Calculated properties

Crystal, Method, Remark, Allen-Feldman thermal conductivity at 300 K [W/(m K)], Thermal diffusivity at 300 K [mm²/s]
amorphous Si-Al-O (cation ratio Si:Al = 52:48), r2SCAN+rVV10, a learned potential made the glass; this method failed its lab check; its conductivities tend to be low, 0.997, 0.507